{"formula": "clean copper (111) surface", "case": "reaction Ru(tmm)(CO)3 → Ru(tmm)(CO)2* + CO* (Ru(tmm)(CO)3 = tricarbonyl(trimethylenemethane)ruthenium) at a full inhibitor layer of 1,3-diisopropylimidazol-2-ylidene (bound by IiPr → IiPr*; 1.3 per nm²), less one molecule per cell,, in-plane cell area 1.48 nm²", "xc": "r²SCAN+rVV10", "Bader charge of the reacting Cu atom at the transition state [e]": 0.15, "Bader charge of the reacting Ru atom at the transition state [e]": 0.63, "Bader charge of the reacting C atom at the transition state [e]": 0.71}